Calculated properties

HSE06 gives interstitial-type O defect near the boundary of a SiO₂ layer on Si₃N₄ (5.5 Å from interface 1 in a-SiO₂, bonded to 2 Si for q = 0 and to 2 Si for q = -2) (remark: one site in one model; a metastable level; not converged with the cell's size; its depth differs with its charge; this method missed its lab check; includes rebonding) a charge transition level above the a-Si₃N₄ VBM for -1 → -2, at the fixed geometry of the initial charge state of 4.37 eV, a reorganization energy in the final charge state, q = -1 → -2 of 2.79 eV and a 1D configuration coordinate offset ΔQ, charge states -1/-2 of 20.8 amu^½ Å.